First-principles data

| Formula | Symmetry | Functional | Result |
|---|---|---|---|
| Se3TeY4 | P63/mmc | r2SCAN meta-GGA | average volume per atom 25.2 A^3/atom |
| BaC4O4 | I4/mcm | r2SCAN meta-GGA | modulus of rigidity (G) 20 GPa; Young's modulus of elasticity 52 GPa |
| Ag3Mg5(101) | I4/mcm | r2SCAN meta-GGA | surface energy σ 0.93 J/m^2 |
| AgCa2F8La | I4/mmm | r2SCAN meta-GGA | heat of formation -3.78 eV atom⁻¹ |